{"formula": "TaTi5C2", "sg": "Pm", "xc": "DFT (PBEsol)", "density [g/cm³]": 6.447, "mean distance to the nearest neighbour [Å]": 2.087, "lattice constant a [Å]": 3.067, "lattice constant b [Å]": 4.155, "lattice constant c [Å]": 8.981, "β of the conventional cell [°]": 90.23}
{"formula": "Nb2TaC2", "sg": "C2/c", "xc": "r2SCAN meta-GGA", "density [g/cm³]": 9.944, "mean distance to the nearest neighbour [Å]": 2.148, "lattice constant a [Å]": 5.454, "lattice constant b [Å]": 9.359, "lattice constant c [Å]": 5.452, "β of the conventional cell [°]": 110.3}
{"formula": "thortveitite-type Mn2As2O7", "case": "antiferromagnetic order between adjacent (100) planes", "xc": "r2SCAN meta-GGA", "density [g/cm³]": 4.433, "mean distance to the nearest neighbour [Å]": 1.770}
{"formula": "FeNi2S4", "sg": "C2/m", "xc": "DFT (PBEsol)", "density [g/cm³]": 5.385, "mean distance to the nearest neighbour [Å]": 2.228, "lattice constant a [Å]": 10.99, "lattice constant b [Å]": 3.357, "lattice constant c [Å]": 5.691, "β of the conventional cell [°]": 117.7, "experimental value": "FeNi2S4 (violarite, spinel type, Fd-3m): density 4.725 g/cm³ (298 K, X-ray diffraction)"}
{"formula": "Ti5ZnCd2", "sg": "I4/mmm", "xc": "r2SCAN meta-GGA", "density [g/cm³]": 6.371, "mean distance to the nearest neighbour [Å]": 2.812, "lattice constant a [Å]": 3.976, "lattice constant c [Å]": 17.46, "mean distance from the Cd site to its 12 nearest neighbours [Å]": 2.995}
{"formula": "CO2", "sg": "P2_1/c", "xc": "DFT (PBEsol)", "density [g/cm³]": 3.282, "mean distance to the nearest neighbour [Å]": 1.367, "lattice constant a [Å]": 7.209, "lattice constant b [Å]": 6.874, "lattice constant c [Å]": 7.189, "β of the conventional cell [°]": 90.48, "experimental value": "CO2 (cubic, Pa-3): density 1.56 g/cm³ (194 K)"}
{"formula": "Ca7Bi3O2", "sg": "I4/mmm", "xc": "DFT (PBEsol)", "density [g/cm³]": 5.295, "mean distance to the nearest neighbour [Å]": 2.680, "lattice constant a [Å]": 4.700, "lattice constant c [Å]": 26.68, "mean distance from the Ca site to its first shell of neighbours [Å]": 3.075}
{"formula": "LiTaTe2", "sg": "P63/mmc", "xc": "DFT (PBEsol)", "density [g/cm³]": 8.368, "mean distance to the nearest neighbour [Å]": 2.805, "lattice constant a [Å]": 3.712, "lattice constant c [Å]": 14.74, "mean distance from the Te site to its 6 nearest neighbours [Å]": 2.826}
{"formula": "Hf6AlGa2N3", "sg": "C2/m", "xc": "r2SCAN meta-GGA", "density [g/cm³]": 11.44, "mean distance to the nearest neighbour [Å]": 2.402, "lattice constant a [Å]": 5.527, "lattice constant b [Å]": 9.576, "lattice constant c [Å]": 7.255, "β of the conventional cell [°]": 104.7}
{"formula": "Hf2ReS3Se3", "sg": "Cm", "xc": "r²SCAN+D3(BJ)", "density [g/cm³]": 7.435, "mean distance to the nearest neighbour [Å]": 2.514, "lattice constant a [Å]": 12.87, "lattice constant b [Å]": 3.423, "lattice constant c [Å]": 10.22, "β of the conventional cell [°]": 119.7}
{"formula": "Mg3SnSSe3", "sg": "Cm", "xc": "DFT (PBEsol)", "density [g/cm³]": 4.505, "mean distance to the nearest neighbour [Å]": 2.702, "lattice constant a [Å]": 13.02, "lattice constant b [Å]": 3.899, "lattice constant c [Å]": 6.799, "β of the conventional cell [°]": 100.3}
{"formula": "Mg2InO4", "sg": "I4/mmm", "xc": "r2SCAN meta-GGA", "density [g/cm³]": 4.157, "mean distance to the nearest neighbour [Å]": 1.939, "lattice constant a [Å]": 4.086, "lattice constant c [Å]": 10.88, "mean distance from the In site to its 6 nearest neighbours [Å]": 2.072}
{"formula": "Rb2AgLaCl6", "sg": "Fm-3m", "case": "+1.5% (110) biaxial strain", "xc": "r2SCAN meta-GGA", "density [g/cm³]": 3.199, "mean distance to the nearest neighbour [Å]": 2.906, "shortest distance from Ag to its first shell of neighbours [Å]": 2.684, "longest distance from Ag to its first shell of neighbours [Å]": 2.763, "strain normal to the (110) plane [%]": -1.821}
{"formula": "Ba2Cu3P3", "sg": "Immm", "xc": "r2SCAN meta-GGA", "density [g/cm³]": 5.761, "mean distance to the nearest neighbour [Å]": 2.625, "lattice constant a [Å]": 4.167, "lattice constant b [Å]": 4.451, "lattice constant c [Å]": 34.70, "mean distance from the Cu site to its first shell of neighbours [Å]": 2.509}
{"formula": "Bi2SbAsS6Se2", "sg": "P1", "xc": "HSE06 hybrid DFT", "density [g/cm³]": 4.287, "mean distance to the nearest neighbour [Å]": 2.335, "lattice constant a [Å]": 6.209, "lattice constant b [Å]": 7.050, "lattice constant c [Å]": 8.559, "mean distance from the Bi site to its 4 nearest neighbours [Å]": 2.762}
{"formula": "In4AsSb3", "sg": "Pc", "xc": "r2SCAN meta-GGA", "density [g/cm³]": 5.574, "mean distance to the nearest neighbour [Å]": 2.742, "lattice constant a [Å]": 7.890, "lattice constant b [Å]": 9.134, "lattice constant c [Å]": 7.880, "β of the conventional cell [°]": 109.3}
{"formula": "Sn3Ge3C2", "sg": "R3m", "xc": "r2SCAN meta-GGA", "density [g/cm³]": 6.374, "mean distance to the nearest neighbour [Å]": 2.254, "lattice constant a [Å]": 3.210, "lattice constant c [Å]": 52.36, "mean distance from the C site to its 4 nearest neighbours [Å]": 2.035}
{"formula": "Zr2PbB", "sg": "R-3m", "xc": "r2SCAN meta-GGA", "density [g/cm³]": 8.313, "mean distance to the nearest neighbour [Å]": 2.594, "lattice constant a [Å]": 3.500, "lattice constant c [Å]": 22.61, "mean distance from the Pb site to its 6 nearest neighbours [Å]": 3.212}
{"formula": "MgCdZnSe2S", "sg": "P1", "case": "P1 configuration, 50% heteroatomic pairs", "xc": "HSE06 hybrid DFT", "density [g/cm³]": 4.369, "mean distance to the nearest neighbour [Å]": 2.471, "lattice constant a [Å]": 8.229, "lattice constant b [Å]": 8.229, "lattice constant c [Å]": 9.272}
{"formula": "Mn3Fe2Ni2", "sg": "R3m", "xc": "r2SCAN meta-GGA", "density [g/cm³]": 9.100, "mean distance to the nearest neighbour [Å]": 2.395, "lattice constant a [Å]": 2.431, "lattice constant c [Å]": 42.14, "mean distance from the Ni site to its 12 nearest neighbours [Å]": 2.454}
{"formula": "Sn3Si", "sg": "I-42d", "xc": "r2SCAN meta-GGA", "density [g/cm³]": 6.468, "mean distance to the nearest neighbour [Å]": 2.839, "lattice constant a [Å]": 7.961, "lattice constant c [Å]": 6.226, "mean distance from the Si site to its 6 nearest neighbours [Å]": 2.872}
{"formula": "Cr6InP", "sg": "Pm-3", "xc": "r2SCAN meta-GGA", "density [g/cm³]": 7.713, "lattice constant a [Å]": 4.619}
{"formula": "SiGeS4", "sg": "C2", "xc": "HSE06 hybrid DFT", "density [g/cm³]": 2.702, "mean distance to the nearest neighbour [Å]": 2.158, "lattice constant a [Å]": 11.29, "lattice constant b [Å]": 17.68, "lattice constant c [Å]": 7.980, "β of the conventional cell [°]": 135.0}
{"formula": "Pb3In4O9", "sg": "R32", "xc": "r2SCAN meta-GGA", "density [g/cm³]": 8.563, "mean distance to the nearest neighbour [Å]": 2.221, "lattice constant a [Å]": 5.835, "lattice constant c [Å]": 24.17, "mean distance from the Pb site to its first shell of neighbours [Å]": 2.586}
{"formula": "Cu4In3Sb", "sg": "Cmmm", "xc": "r2SCAN meta-GGA", "density [g/cm³]": 7.732, "mean distance to the nearest neighbour [Å]": 2.666, "lattice constant a [Å]": 6.355, "lattice constant b [Å]": 11.33, "lattice constant c [Å]": 4.298, "mean distance from the Cu site to its 6 nearest neighbours [Å]": 2.727}
{"formula": "CsHF2", "sg": "P6_3/mmc", "xc": "HSE06 hybrid DFT", "density [g/cm³]": 2.991, "mean distance to the nearest neighbour [Å]": 1.608, "lattice constant a [Å]": 4.648, "mean distance from the Cs site to its 6 nearest neighbours [Å]": 3.035, "experimental value": "CsHF2 (tetragonal, I4/mcm): density 3.86 g/cm³ (298 K)"}
{"formula": "Nb4Zn3", "sg": "P6/mmm", "xc": "DFT (PBEsol)", "density [g/cm³]": 8.577, "mean distance to the nearest neighbour [Å]": 2.581, "lattice constant a [Å]": 5.022, "lattice constant c [Å]": 5.033, "mean distance from the Zn site to its 12 nearest neighbours [Å]": 2.753}
{"formula": "ZrTe2", "sg": "P63/mmc", "xc": "r²SCAN+D3(BJ)", "density [g/cm³]": 6.117, "mean distance to the nearest neighbour [Å]": 2.921, "lattice constant a [Å]": 3.925, "lattice constant c [Å]": 14.10, "shortest distance from Zr to another atom [Å]": 2.921, "experimental value": "ZrTe2 (P-3m1): density 6.38 g/cm³"}
{"formula": "ZrCd3", "sg": "Pm-3m", "xc": "r2SCAN meta-GGA", "density [g/cm³]": 8.394, "mean distance to the nearest neighbour [Å]": 3.106, "lattice constant a [Å]": 4.393, "mean distance from the Zr site to its 12 nearest neighbours [Å]": 3.106}
{"formula": "HfFe2Al", "sg": "Fm-3m", "case": "ε_[110] = +2%, uniaxial", "xc": "DFT (PBEsol)", "density [g/cm³]": 9.895, "mean distance to the nearest neighbour [Å]": 2.563, "shortest distance from Hf to its first shell of neighbours [Å]": 2.569, "longest distance from Hf to its first shell of neighbours [Å]": 2.603, "mean transverse strain [%]": -0.502}
{"formula": "FeGe2", "sg": "P4/mmm", "case": "antiferromagnetic order between adjacent (110) planes", "xc": "DFT (PBEsol)", "density [g/cm³]": 7.899, "mean distance to the nearest neighbour [Å]": 2.457, "experimental value": "FeGe2 (tetragonal, I4/mcm): density 7.7 g/cm³"}
{"formula": "CdSnCl6", "sg": "R-3", "xc": "r2SCAN meta-GGA", "density [g/cm³]": 3.688, "mean distance to the nearest neighbour [Å]": 2.482, "lattice constant a [Å]": 6.313, "lattice constant c [Å]": 17.37, "mean distance from the Sn site to its 6 nearest neighbours [Å]": 2.458}